The reaction O-[C4H12NSi]* + Hf(NMe2)4 → O-Hf(NMe2)3* + [C4H12NSi]NMe2 (Hf(NMe2)4 = tetrakis(dimethylamido)hafnium) at a full inhibitor layer of bis(dimethylamino)dimethylsilane (bound by SiMe2(NMe2)2 + H* → SiC4H12N* + C2H7N; 1.4 per nm²) on Cu2O(100) with 5.6 bridging OH per nm² (a model of copper's native oxide) (1.43 nm² cell) was studied in rev-vdW-DF2//r²SCAN+rVV10 (remark: not checked against measurements; a higher saddle may lie on the way; an unconfirmed saddle; other bonds change too), where its transition-state energy referenced to the reactants at infinite separation equals 0.98 eV and its Ea from the adsorbed state equals 1.73 eV.

the reaction of adsorbed cyclo[C(CHCH3)CHCHCHCHCH] with adsorbed O to adsorbed cyclo[C(CHCH2)CHCHCHCHCH] and OH on Mo(111) was studied in r²SCAN+rVV10//rev-vdW-DF2 (remark: the same calculation in rev-vdW-DF2 missed its lab check), where its activation energy relative to the separately adsorbed reactants equals 0.81 eV.

Within rev-vdW-DF2//r²SCAN+rVV10, the reaction Hf(tfac)* + 3 Cl* → Hf vacancy + HfCl3(tfac)(g) (tfac = trifluoroacetylacetonate) at a top Hf atom (originally bonded to 4 O and 3 Cl) on surface-chlorinated monoclinic HfO2(-111) (Cl coverage: 9.2 atoms/nm²) (periodic surface cell, 1.31 nm² in area) (remark: not checked against measurements; includes the strain of a crowded layer; may include a rearrangement of the surface) is found to have a desorption energy of the volatile etch product of 1.74 eV.

the gas-phase dissociative ionization e⁻ + InH2(NHMe) → InH2⁺ + NHMe + 2 e⁻ was studied in B2GP-PLYP-D3(BJ)//ωB97X-D3(BJ) (remark: not checked against measurements), where its reaction threshold energy from thermochemistry at 0 K equals 9.64 eV.

Within ωB97M-V/C-PCM//B3LYP-D4, the aqueous reaction with reactants CH3C(O)OOH and Si(GeH3)(OSiH3)3 and products CH3COOH and Si(OGeH3)(OSiH3)3 (1 molar in pure water, molecules treated as undissociated, explicit solvent omitted) (remark: checked against only a few measurements) is found to have a free-energy change ΔG from reactants to products at 25 °C of -471.9 kJ mol⁻¹.

Within rev-vdW-DF2, the dissociation of adsorbed AlH2(acac) into adsorbed AlH2 and adsorbed acac on Al/Rh-terminated RhAl(110) (acac: acetylacetonate) (remark: this method missed its lab check; the barrier may be too low, as DFT didn't follow the whole path) is found to have an ETS − EIS, with the adsorbed reactant as initial state of 3.66 eV and an apparent activation energy relative to the gas-phase reactant of 0.46 eV.

An In atom (neighbours O at 2.16, 2.20, 2.21, 2.28 and 2.47 Å; H at 1.73 Å; nearest metal Zn at 2.81 Å; 1.73 Å from the defect) at an O vacancy holding two H (charge 0; as two H on metals; the missing O was bonded to 1 In, 1 Ga and 2 Zn; nearest metals Ga at 1.9 Å, Zn at 2.1 Å, Zn at 3.1 Å, In at 3.3 Å and In at 3.4 Å) in InGaZnO4 (amorphous, quench rate = 270 K/ps) was studied in r2SCAN meta-GGA (remark: such values missed their lab check, which had only other elements; a learned potential made the glass; includes a lasting rearrangement of the glass), where its C_Q(¹¹⁵In) equals -394 MHz and its EFG asymmetry parameter η equals 0.76.

Within r2SCAN meta-GGA, an O vacancy with added H near the interface of amorphous SiO2 on amorphous InGaZnO4 (3.3 Å into the amorphous InGaZnO4 from interface 1) (remark: one site in one model; the passivant doesn't stay bonded at the defect; its depth differs with its charge; this method missed its lab check) is found to have a bond length O-H (q = +3) of 0.974 angstrom, a harmonic O–H stretching wavenumber in charge state +3 of 3599 cm-1, an anharmonic ν̃(O–H) stretch, charge state +3 of 3396 cm-1, an O-D stretch frequency in the harmonic approximation, charge state +3 of 2620 cm-1 and an anharmonic O-D stretch wavenumber at charge state +3 of 2513 cm-1.

The etch step (*C)3SiH + NF2(g) → (*C)3Si• + NHF2(g) (NF2• taking H) on 4H-SiC(0001) with a single hydrogen atom chemisorbed on each first-layer Si atom (simulation box with 0.98 nm² in-plane area) was studied in r²SCAN+rVV10 (remark: on the hexagonally stacked one of this polytype's two terraces), where its change in zero-point energy from the adsorbed reactant to the transition state equals -0.05 eV, its zero-point vibrational energy (ZPVE) contribution to the transition state energy relative to isolated reactants equals -0.04 eV, its ZPE correction to the reactant adsorption energy equals 0.01 eV and its zero-point correction ΔE_ZPE to the energy of reaction from isolated reactants to isolated products equals 0.12 eV.

An O atom (bonded to 3 In and 1 Zn; 3.55 Å from the defect) at interstitial H (charge -1; as a hydroxyl; nearest metals In at 2.6 Å, In at 2.6 Å, In at 2.6 Å, In at 2.7 Å and In at 3.4 Å) in amorphous phase of In-Ga-Zn-O with 10:1:1 cation stoichiometry was studied in r2SCAN meta-GGA (remark: not checked against measurements; a learned potential made the glass; it may ionize in a larger cell; metals trap two of the electrons, and in HSE06 such forms are almost never as stable as charge +1; without the cell's charged background, about 0.2 eV higher per unit of positive charge; with the core hole its sign may differ), where its initial-state O 1s core-level shift (CLS) from the mean O binding energy in the defect-free film equals -0.41 eV and its initial-state O 1s core-level binding energy shift relative to the same atom in the defect-free structure equals -0.01 eV.

A complex of a germanium-site vacancy and interstitial hydrogen (V(Ge)–H(i)) in rutile GeO2 (space group P4_2/mnm, #136) (most stable geometry for each charge state) was studied in HSE06 hybrid DFT (remark: not checked against measurements), where its defect relaxation volume in charge state -3 at EF = E_VBM equals 7.9 Å³, its Ω_rel for q = -3 with EF at the conduction-band minimum equals -17.4 Å³, its gradient of formation energy against tensile biaxial strain, (001) plane, charge -3, p-type limit (EF at VBM) equals -235 meV/% and its strain coefficient of the formation energy for uniaxial stress along [100], tension positive, charge state q = -3, EF = VBM equals -64 meV/%.

The reaction MoCl5 → MoCl4* + Cl* (with one of the surface's O pulled off it and onto the Mo in the product's settled form, so that the unit has no bond to the surface) on amorphous Al2O3 with 7.2 OH per 100 Å² of surface (1.11 nm² of surface per supercell) was studied in r²SCAN+rVV10 (remark: this method missed its lab check on barriers; a higher saddle may lie on the way; one patch of a glass that a learned potential made; other bonds change too; the slab has a lower form), where its transition-state energy referenced to the reactants at infinite separation equals -1.76 eV.

Within rev-vdW-DF2//r²SCAN+rVV10, the reaction O-H* + MoO2Cl2 → O-MoO2Cl* + HCl at a full inhibitor layer of trimethoxy(propyl)silane (bound by Si(nPr)(OMe)3 + H* → SiC5H13O2* + CH4O; 2.0 per nm²), less one molecule per cell, on amorphous TiO2 with 4.1 OH per nm² (1.46 nm² cell) (remark: not checked against measurements; one patch of a glass that a learned potential made) is found to have a transition-state energy referenced to the reactants at infinite separation of 0.00 eV, an Ea from the adsorbed state of 0.97 eV, a TS energy on the inhibited surface relative to that on the uninhibited surface, each at its best site of 0.62 eV, an energy change of reaction from isolated reactants to adsorbed products of -0.47 eV and a reaction energy between isolated reactants and isolated products of -0.04 eV.

Within r2SCAN meta-GGA, wurtzite AlN doped with 8.33% Lu on the cation sites ((0001) epitaxial film, biaxial strain of -3%, alloy modelled by one Al44Lu4N48 SQS, spatially uniform P reversal passing through hexagonal BN-like layers) (remark: not checked against measurements) is found to have a transition-state energy for polarization switching, relative to the initial polar state of 659.3 meV per formula unit, a ΔE between final and initial polarization states, E_final − E_initial, with dopants kept on their original sites of 0.3 meV per formula unit and a ½ΔP on switching, c-axis component of 143.1 μC cm⁻².

In migration by the interstitial mechanism in monoclinic ZrO2 (space group P21/c) (path: the lowest for long-range travel within one plane, charge +3) was studied in r2SCAN meta-GGA (remark: a rival form or path lies close; not checked against measurements), where its energy barrier to migration with the cell volume changed hydrostatically by -1.5% equals 2.353 eV, its energy barrier to migration with the cell volume changed hydrostatically by +1.5% equals 1.989 eV, its migration energy at -2% biaxial strain in the (001) plane equals 2.225 eV, its migration energy at +2% biaxial strain in the (001) plane equals 2.042 eV, its migration energy at -1% strain under uniaxial stress along [100] equals 2.239 eV and its migration energy at +1% strain under uniaxial stress along [100] equals 2.121 eV.

WCl5/Si(100)-(2×1)-H (one H bonded to each dimer atom) (adsorbed as the whole molecule, 0.85 per square nanometre) was studied in ωB97M-V//r²SCAN+rVV10 (remark: not checked against measurements), where its adsorption energy, defined as E(adsorbate/surface) − E(surface) − E(free adsorbate) equals -0.86 eV.

Co in solid solution in cubic TiC (space group Fm-3m, #225) (element-rich limits at μi = μi(pure element) or where a vacancy formation energy reaches zero, other compounds neglected) was studied in RPBE on r²SCAN geometries (remark: the same calculation in r2SCAN missed its lab check; this route is in doubt), where its equilibrium activation energy Q for diffusion via Ti vacancies in the Ti-rich limit, measured from its lowest-energy site equals 8.63 eV, its equilibrium activation energy for diffusion by the C vacancy mechanism, relative to its most stable site (Ti-rich limit) equals 2.38 eV, its equilibrium activation energy for diffusion by the Ti vacancy mechanism, relative to its most stable site (C-rich limit) equals 8.13 eV and its equilibrium activation energy Q for diffusion via C vacancies in the C-rich limit, measured from its lowest-energy site equals 3.88 eV.

the gas-phase dissociative ionization e⁻ + MoCl4(OEt) → MoCl3(OEt) + Cl⁺ + 2 e⁻ was studied in r²SCAN-D4//ωB97X-D3(BJ) (remark: not checked against measurements), where its reaction threshold energy from thermochemistry at 0 K equals 15.65 eV.

the gas-phase dissociative electron attachment e⁻ + Cu(acac)(N2) → Cu(N2)⁻ + acac (acac: acetylacetonato) was studied in r²SCAN-D4//ωB97X-D3(BJ) (remark: not checked against measurements), where its reaction threshold energy from thermochemistry at 0 K equals 3.36 eV.

Within r²SCAN+rVV10, one Ne atom in BPSG oxide with atomic ratios B/Si = 3/14 and P/Si = 2/14 (simulation cell Si28B6P4O75) (at one cell's bottleneck, in a ring of 5 Si, 3 B, 1 P and 9 O atoms, centred 1.92 Å from the nearest atom of the undisturbed glass, closest contact Ne to B 2.30 Å, at the transition state) (remark: the glass is a bond-switching model; the top is approximate, as no saddle converged) is found to have a Ne Bader charge of -0.03 e, a maximum atomic displacement of the glass of 0.53 angstrom and a deformation energy of the glass of 0.23 eV.

Within B3LYP-D4/C-PCM with 12 explicit outer waters, aqueous-phase [Al(OH)(H2O)5]2+ (octahedral, S = 0) is found to have an average Al–OH bond length of 1.838 angstrom, a mean Al–O(water) bond distance of 1.932 angstrom, a mean number of hydrogen bonds accepted from the solute by outer-shell water molecules of 10.3 and an average number of hydrogen bonds accepted from outer-sphere water molecules of 2.7.

An iron-for-aluminum substitution (Fe(Al)) in rhombohedral AlF3 (μi = μi(pure element) for every species) was studied in r²SCAN with HSE06 band edges (remark: not checked against measurements), where its E_form (EF at midgap) equals 5.29 eV and its thermodynamically stable charge state at EF = E_VBM + Eg/2 equals 0.00 e.

TiAl3-type HfGa3 (geometry optimized at the r²SCAN level) was studied in HSE06 + Boltzmann transport with a constant mean free path (remark: not checked against measurements), where its [ρ(B) − ρ(0)]/ρ(0) (orbital, B ⊥ J, mean of three axes, Bλ = 100 T nm) equals 0.60 %, its [ρ(B) − ρ(0)]/ρ(0) (orbital, B ⊥ J, mean of three axes, Bλ = 1000 T nm) equals 25 %, its orbital LMR at B × MFP = 100 T nm (mean of three axes) equals 0.27 % and its orbital LMR at B × MFP = 1000 T nm (mean of three axes) equals 9.7 %.

Within HSE06 on r²SCAN geometries, an O atom (bonded to 3 In and 1 Zn; 2.96 Å from the defect) at an O vacancy holding two H (charge +2; as one H on metal and a hydroxyl; the missing O was bonded to 3 In and 1 Zn; nearest metals Zn at 1.9 Å, In at 2.2 Å, In at 2.2 Å, In at 2.7 Å and Zn at 3.3 Å) in amorphous In-Zn-O with In:Zn = 1:1 (remark: such values missed their lab check; a learned potential made the glass; the structure isn't a minimum in HSE06) is found to have a ¹⁷O C_Q of -2.66 MHz.

A copper-for-tungsten substitution (Cu(W)) in tetragonal WSi2 (space group I4/mmm, #139) was studied in optB86b-vdW on r²SCAN geometries (remark: not checked against measurements; may not be converged with the cell's size), where its solution energy of Cu relative to bulk Cu and bulk W equals 2.79 eV.

Within r2SCAN meta-GGA, Cd-doped InAs (F-43m, 2.8×10²⁰ cm⁻³, 1.56% of In sites substituted) (ordered neutral dopants, lattice constants fixed at pristine r2SCAN+rVV10 values) (remark: not checked against measurements) is found to have a SOC-induced change in E_VBM − EF (undoped host, rigid-band approximation, same hole concentration) of 0.083 eV.

Butanethiol adsorbed on α-cristobalite SiO2(101) with 4.9 OCH3 per nm² (1.63 nm² cell, gas at 10 Pa) was studied in transition-state theory on optB88-vdW//r²SCAN+rVV10 (remark: not checked against measurements), where its log10 of the equilibrium fractional coverage by the intact molecule at 250 °C, ignoring reactions equals -7.8.

Within PBE0-D3(BJ)//ωB97X-D3(BJ), the silyl-transfer reaction SiCl(CH3)3 + SiH4 → CH3SiCl(CH3)SiH3 + CH4 in the gas phase (remark: not checked against measurements) is found to have a 298 K reaction enthalpy of 2.3 kJ mol⁻¹.

Within HSE06 at r²SCAN's lattice, a complex of a silicon-for-gallium substitution and interstitial hydrogen (Si(Ga)–H(i)) in CuAu-I ordered InGaAs2 (space group P-4m2, #115) (In and Ga in alternate (001) planes (the real alloy is mostly random), charge 0, Cs symmetry, local vibrational mode: the 3rd highest of 5, a bend or wag of H across its bond to Si) is found to have a harmonic frequency calculated in the 64-atom host supercell with one k-point of 824 cm-1.

Within r²SCAN+rVV10, ZrO2 (Pca2₁) doped with Ti at 6.25% of the cation sublattice (in-plane lattice fixed to the polar phase's (111) plane at 0% biaxial strain, most stable orientation of this phase, one Zr30Ti2O64 special quasirandom structure) is found to have a crystal volume per cation-sublattice site of 33.59 Å³ and a half the trace of the in-plane stress tensor (tensile positive) of -0.3 GPa.

dissociative ionization of gaseous SF4Cl into SF3Cl + F⁺ + 2 e⁻ by electron impact was studied in r²SCAN-D4//ωB97X-D3(BJ) (remark: not checked against measurements), where its reaction threshold energy from thermochemistry at 0 K equals 19.71 eV.

Within ωB97M-V/SMD//B3LYP-D4, the intermediate in the aqueous cleavage of the Si-C bond of SiF3-CH3 (a cluster model of a low-k organosilicate) by HF with H3O⁺ (3 further explicit waters, etchant at 1 mol/L, its parts already together, associative path; at this point: adduct) is found to have a WBI(Si–C_leaving) of 0.81, a charge of the central Si in Knizia's intrinsic atomic orbital scheme of 1.94 e and a leaving C atom charge (IAO) of -0.94 e.